Simulation summary

formula, space group, case, functional, remark, E_f [eV per atom]
AlIn5WO12, P1, -, PBEsol, doubtful: it includes the strain energy of another functional's geometry, -1.9
YScIn2N4, Pmm2, -, SCAN, doubtful: it includes the strain energy of another functional's geometry, -1.0
Nb2MoW3, P3m1, -, PET-MAD-S 1.6 (machine-learned potential), -, 0.0
Zr3PtSe8, -, sheet, PBE, doubtful: it includes the strain energy of another functional's geometry, -1.0